Ca3ScNSb2 in Immm | GGA-PBEsol | density of states within about 0.4 eV of the Fermi level: 0.073 states/eV per atom